Calculated properties

r2SCAN+rVV10 predicts that the reaction [C2F3O2]* + HfCl4 → Cl* + [C2F3O2]HfCl3* at a full inhibitor layer of CF3COOH (bound by CF3COOH → C2O2F3* + ½ H2; 6.3 per nm²), less one molecule per cell, on clean (0001) facet of Ru (1.57 nm² supercell) (remark: not checked against measurements) has a reaction energy from the separated reactants to the adsorbed products of -1.08 eV.
RPBE//rev-vdW-DF2 predicts that C2* → 2 C* on the Mo(111) surface (remark: not checked against measurements) has a ΔE_rxn (species adsorbed separately) of 0.76 eV.